ordered ZnGa₀.₅Al₀.₅ [P4/mmm] / DFT (r2SCAN) / plasma frequency 11.75 eV / rms Fermi velocity 16.7 ×10⁵ m/s / resistivity times mean free path 6.14 ×10⁻¹⁶ Ω m² / lowest plasma frequency 11.29 eV / highest plasma frequency 11.98 eV / resistivity times mean free path along best axis 5.93 ×10⁻¹⁶ Ω m²
Zr₂TiN₃ [I4/mmm] / DFT (r2SCAN) / plasma frequency 6.84 eV / rms Fermi velocity 7.29 ×10⁵ m/s / resistivity times mean free path 8.06 ×10⁻¹⁶ Ω m² / lowest plasma frequency 4.59 eV / highest plasma frequency 7.72 eV / resistivity times mean free path along best axis 6.60 ×10⁻¹⁶ Ω m²
BaCu₈As₄ [I4/m] / DFT (r2SCAN) / plasma frequency 3.20 eV / rms Fermi velocity 4.68 ×10⁵ m/s / resistivity times mean free path 23.4 ×10⁻¹⁶ Ω m² / lowest plasma frequency 2.35 eV / highest plasma frequency 4.44 eV / resistivity times mean free path along best axis 12.5 ×10⁻¹⁶ Ω m²
Zr₂CoH₅ [P4/ncc] / DFT (r2SCAN) / plasma frequency 2.80 eV / rms Fermi velocity 3.55 ×10⁵ m/s / resistivity times mean free path 23.2 ×10⁻¹⁶ Ω m² / lowest plasma frequency 2.64 eV / highest plasma frequency 3.10 eV / resistivity times mean free path along best axis 19.6 ×10⁻¹⁶ Ω m²
D022 hafnium trialuminide [I4/mmm] / DFT (r2SCAN) / plasma frequency 5.03 eV / rms Fermi velocity 7.56 ×10⁵ m/s / resistivity times mean free path 15.2 ×10⁻¹⁶ Ω m² / lowest plasma frequency 4.76 eV / highest plasma frequency 5.17 eV / resistivity times mean free path along best axis 14.8 ×10⁻¹⁶ Ω m²
SrLaPd₂Sb₂ [P6₃/mmc] / r²SCAN+rVV10 / plasma frequency 3.37 eV / rms Fermi velocity 6.45 ×10⁵ m/s / resistivity times mean free path 29.2 ×10⁻¹⁶ Ω m² / lowest plasma frequency 0.66 eV / highest plasma frequency 4.10 eV / resistivity times mean free path along best axis 19.7 ×10⁻¹⁶ Ω m²
LaMgPd₂Ga₂ [P3̄m1] / DFT (r2SCAN) / plasma frequency 4.65 eV / rms Fermi velocity 5.99 ×10⁵ m/s / resistivity times mean free path 14.6 ×10⁻¹⁶ Ω m² / lowest plasma frequency 3.74 eV / highest plasma frequency 5.05 eV / resistivity times mean free path along best axis 13.2 ×10⁻¹⁶ Ω m²
V₂PtGe [P4/mmm] / DFT (r2SCAN) / plasma frequency 4.35 eV / rms Fermi velocity 4.59 ×10⁵ m/s / resistivity times mean free path 13.4 ×10⁻¹⁶ Ω m² / lowest plasma frequency 2.94 eV / highest plasma frequency 4.90 eV / resistivity times mean free path along best axis 11.1 ×10⁻¹⁶ Ω m²
WMnCoIr [Pmmm] / DFT (r2SCAN) / plasma frequency 5.12 eV / rms Fermi velocity 5.41 ×10⁵ m/s / resistivity times mean free path 10.7 ×10⁻¹⁶ Ω m² / lowest plasma frequency 4.82 eV / highest plasma frequency 5.62 eV / resistivity times mean free path along best axis 8.59 ×10⁻¹⁶ Ω m²
Sr₂NiRuO₆ [P4/mnc] / r²SCAN+U / plasma frequency 1.54 eV / rms Fermi velocity 1.54 ×10⁵ m/s / resistivity times mean free path 33.7 ×10⁻¹⁶ Ω m² / lowest plasma frequency 1.50 eV / highest plasma frequency 1.56 eV / resistivity times mean free path along best axis 31.9 ×10⁻¹⁶ Ω m²
Y₃Mn₄Ge₄ [Immm] / DFT (r2SCAN) / plasma frequency 1.67 eV / rms Fermi velocity 1.85 ×10⁵ m/s / resistivity times mean free path 35.0 ×10⁻¹⁶ Ω m² / lowest plasma frequency 1.50 eV / highest plasma frequency 1.78 eV / resistivity times mean free path along best axis 32.3 ×10⁻¹⁶ Ω m²
Ca₂MgAl [Fm3̄m] / DFT (r2SCAN) / plasma frequency 4.64 eV / rms Fermi velocity 7.08 ×10⁵ m/s / resistivity times mean free path 16.3 ×10⁻¹⁶ Ω m²
Zr₂RhAl₃ [P6₃/mmc] / DFT (r2SCAN) / plasma frequency 3.04 eV / rms Fermi velocity 3.08 ×10⁵ m/s / resistivity times mean free path 18.0 ×10⁻¹⁶ Ω m² / lowest plasma frequency 2.51 eV / highest plasma frequency 3.90 eV / resistivity times mean free path along best axis 11.6 ×10⁻¹⁶ Ω m²
La3Zn4In7 [C2/m] / DFT (r2SCAN) / plasma frequency 3.73 eV / rms Fermi velocity 5.69 ×10⁵ m/s / resistivity times mean free path 21.4 ×10⁻¹⁶ Ω m² / lowest plasma frequency 3.25 eV / highest plasma frequency 4.09 eV / resistivity times mean free path along best axis 18.2 ×10⁻¹⁶ Ω m²
Pd₈Pt₂Al [C2/m] / DFT (r2SCAN) / plasma frequency 4.01 eV / rms Fermi velocity 2.72 ×10⁵ m/s / resistivity times mean free path 10.3 ×10⁻¹⁶ Ω m² / lowest plasma frequency 3.72 eV / highest plasma frequency 4.22 eV / resistivity times mean free path along best axis 9.21 ×10⁻¹⁶ Ω m²
BaSrPt₂Ga₂ [P3̄m1] / DFT (r2SCAN) / plasma frequency 4.51 eV / rms Fermi velocity 6.19 ×10⁵ m/s / resistivity times mean free path 16.8 ×10⁻¹⁶ Ω m² / lowest plasma frequency 2.69 eV / highest plasma frequency 5.18 eV / resistivity times mean free path along best axis 13.4 ×10⁻¹⁶ Ω m²